Simulation summary

At the band alignment (HSE06, as a correction to r2SCAN+rVV10) level, the (100) surface of YInF6 (Pmn21) shows a HSE06 min(CBO, VBO) vs. GaAs of -0.07 eV, an electron injection barrier from GaAs at the most stable face (HSE06) of -0.07 eV and a hybrid-functional (HSE06) hole barrier ΔEv from GaAs for the most stable surface of 5.76 eV.
According to band alignment (HSE06, as a correction to r2SCAN+rVV10), the (0001) surface of NaAg2BiCl6 (R-3) has a HSE06 min(CBO, VBO) vs. GaAs of -0.04 eV, a conduction-band discontinuity ΔEC with respect to GaAs (HSE06 hybrid functional) of -0.04 eV and a HSE06 valence band offset (hole barrier) from GaAs of 2.92 eV.